Simulation summary

compound, space group, system, functional, theoretical energy gap [eV]
NaLi2Ba3SbBi2, #38, -, HSE06 hybrid DFT, 1.19
Ta2Cr, #139, -, HSE06 hybrid DFT, 0.00
TlPO3, P21/c, "(001) surface, 6.0 Å film", HSE06 hybrid DFT, 5.22
(100)-oriented TaNb6Mo2 surface, #12, 4.9 Å film, HSE06 hybrid DFT, 0.00
(101)-oriented La4YGa5 surface, #123, 3.6 Å film, HSE12s, 0.00
(110)-oriented Ag4CuZn5 surface, #123, 4.2 Å film, HSE06 hybrid DFT, 0.00
HfPtS4, #12, "2D sheet, 2 layers", HSE06+D3(BJ), 2.03
(100)-oriented KCaAs surface, #129, 12.7 Å film, r2SCAN+D3(BJ), 1.30